Calculated properties

[rev-vdW-DF2] H transfer to the surface, AlH3(N(CH3)3)* → AlH2(N(CH3)3)* + H*, on Al-terminated Ni2Al3(10-11) (remark: this method puts whole depositions too far uphill): reaction energy (each species adsorbed separately) = 0.09 eV